Calculated properties

HSE06 run on Ca1 Se2 Y1 (space group P4/mmm) (remark: doubtful: it includes the strain energy of another functional's geometry) finished: E_form = -2.07 eV per atom
PET-OMat-S (machine-learned potential) run on Co3 Mo1 Pt4 (space group I4/mmm) finished: E_form = -0.14 eV per atom
SevenNet-0 (machine-learned potential) run on Ni2Gd (space group Fd-3m) finished: E_form = -0.40 eV per atom
PBEsol run on Li2 Sn1 Te3 (space group Cm), Cm ordered phase finished: E_form = -0.46 eV per atom